DFT results

* Mn₂CoAl₂B₂ (Cmmm): DFT-PBEsol formation energy from the elements -0.56 eV per atom
* ScBiSb₂S₆ (Cm): DFT (LDA) (remark: doubtful: it includes the strain energy of another functional's geometry) formation energy from the elements -0.71 eV per atom
* Mg₅Cu (P6̄2m): DFT-PBEsol formation energy from the elements 0.03 eV per atom
* La₂YSbP (Pmc2₁): DFT (r2SCAN) formation energy from the elements -1.31 eV per atom
* Mg₄Hf₂Ti₂P₃N₅ (P1): DFT (r2SCAN) formation energy from the elements -1.15 eV per atom
* Sr₂CaPbSe₄ (P2/m): DFT (r2SCAN) formation energy from the elements -1.92 eV per atom
* V2NiPt3Si6 (Fmm2): PET-OMat-S (machine-learned potential) formation energy from the elements -0.42 eV per atom
* LiSrAs (Pnma): PBEsol+D3 (remark: doubtful: it includes the strain energy of another functional's geometry) formation energy from the elements -1.19 eV per atom
* BiTe2 (C2/m), sheet, 1 layer: TM (remark: doubtful: it includes the strain energy of another functional's geometry) formation energy from the elements -0.07 eV per atom
* SbTeSe (C2/m): hybrid DFT (HSE06) (remark: doubtful: it includes the strain energy of another functional's geometry) formation energy from the elements -0.13 eV per atom
* Au2Ag8Zn (C2/m): r2SCAN+SOC (remark: doubtful: it includes the strain energy of another functional's geometry) formation energy from the elements -0.04 eV per atom
* Mg₂Zn₄InGa₃O₁₂ (Pm): DFT (LDA) formation energy from the elements -2.17 eV per atom
* Sc₂TiMnSi₂ (P4̄m2): DFT-PBEsol formation energy from the elements -0.71 eV per atom
* Ti₂TaC₂N (P3̄m1): DFT (r2SCAN) formation energy from the elements -1.29 eV per atom
* Sr5CaSeTe5 (Cm): hybrid DFT (HSE06) formation energy from the elements -1.97 eV per atom
* Ta₆RhPt₅ (Immm): SCAN+rVV10 (remark: doubtful: it includes the strain energy of another functional's geometry) formation energy from the elements -0.81 eV per atom
* ScZrZn₂ (P4/mmm): DFT-PBEsol formation energy from the elements -0.33 eV per atom
* CoPt₂Ni₃ (P3̄m1): SevenNet-0 (machine-learned potential) formation energy from the elements 0.05 eV per atom
* KNaRu2O6 (C2/c): MACE-MPA-0 (machine-learned potential) (remark: not the ground state; doubtful: it relaxed to a cell whose proportions differ from the given one's by over 8%) formation energy from the elements -1.31 eV per atom
* CdHg₂S₃ (Cmc2₁): rSCAN (remark: doubtful: it includes the strain energy of another functional's geometry) formation energy from the elements -0.40 eV per atom
* PtGaS (P2₁): DFT (LDA) (remark: doubtful: it includes the strain energy of another functional's geometry) formation energy from the elements -0.60 eV per atom
* La₃PdPt₃Ga₄ (Imm2): PET-MAD-S 1.6 (machine-learned potential) formation energy from the elements -1.04 eV per atom
* Mg₂PtPd (Cmmm): BEEF-vdW (remark: doubtful: it includes the strain energy of another functional's geometry) formation energy from the elements -0.79 eV per atom
* Ga₅NP₄ (I4̄): hybrid DFT (HSE06) formation energy from the elements -0.44 eV per atom
* InGa₄N₂As₃ (R3m): DFT-PBEsol formation energy from the elements 0.00 eV per atom
* Hf2Pt3S7Se3 (Cm): r2SCAN+rVV10 (remark: doubtful: it includes the strain energy of another functional's geometry) formation energy from the elements -0.93 eV per atom
* Y₈Ti (I4/mmm): r2SCAN+D3(BJ)-ATM+SOC (remark: doubtful: it includes the strain energy of another functional's geometry) formation energy from the elements 0.14 eV per atom
* V₃Cr₃W₂ (C2): SevenNet-l3i5 (machine-learned potential) formation energy from the elements -0.08 eV per atom
* HfTaTi₂Se₈ (C2/m), nanosheet, 1 layer thick: SOGGA (remark: doubtful: it includes the strain energy of another functional's geometry) formation energy from the elements -1.04 eV per atom
* Ta₂AgF₁₂ (P1̄): SOGGA (remark: doubtful: it includes the strain energy of another functional's geometry) formation energy from the elements -2.73 eV per atom
* Ca₂Pd₃Pt₃Al₄ (Cmmm): TPSS (remark: doubtful: it includes the strain energy of another functional's geometry) formation energy from the elements -0.90 eV per atom
* Zr₂TiPdTe₈ (Pm), nanosheet, 1 layer thick: hybrid DFT (HSE06) (remark: doubtful: it includes the strain energy of another functional's geometry) formation energy from the elements -0.80 eV per atom